Computed values

ordered Sn0.5Ge0.5O2 in Cmmm (biaxial ε_∥ = +1%, (001) plane) was studied in LDA, where its frequency of the lowest Γ-point optical mode (negative values denote imaginary frequencies) equals 112.6 cm⁻¹.
stannite Cu2HgGeS4 in I-42m was studied in PBEsol, where its frequency of the lowest Γ-point optical mode (negative values denote imaginary frequencies) equals 44.64 cm⁻¹.
Ag3Al5 in Amm2 was studied in EAM (force field), where its frequency of the lowest Γ-point optical mode (negative values denote imaginary frequencies) equals 73.55 cm⁻¹.
Within PET-OMAD-S (machine-learned potential), SnSi5C6 in Cm is found to have a frequency of the lowest Γ-point optical mode (negative values denote imaginary frequencies) of 129.0 cm⁻¹.
ordered Ga0.75Al0.25N in P-43m (biaxial ε_∥ = +0.8%, (001) plane) was studied in GFN1-xTB (tight binding), where its frequency of the lowest Γ-point optical mode (negative values denote imaginary frequencies) equals 119.9 cm⁻¹.
geikielite (magnesium titanate) in R-3 (at a pressure of 10 GPa) was studied in rigid-ion Morse (force field), where its frequency of the lowest Γ-point optical mode (negative values denote imaginary frequencies) equals 242.4 cm⁻¹.
Within PBE, a sheet of MoS2 (+1.6% uniaxial strain in its plane, at right angles to a shortest lattice vector, other dimensions held) is found to have a frequency of the lowest Γ-point optical mode (negative values denote imaginary frequencies) of 272.4 cm⁻¹.
Cr4AlGeC2 in P-6m2 was studied in PET-OMat-S (machine-learned potential), where its frequency of the lowest Γ-point optical mode (negative values denote imaginary frequencies) equals 87.15 cm⁻¹.